r²SCAN with semicore states gives a Zn atom (bonded to 4 O at 1.91 to 2.04 Å) in InGaZnO4 quenched into the amorphous state at 3 K ps⁻¹ (quenched structure 2, no defects) (remark: such values missed their lab check; a learned potential made the glass) a C_Q(⁶⁷Zn) of 18.9 MHz.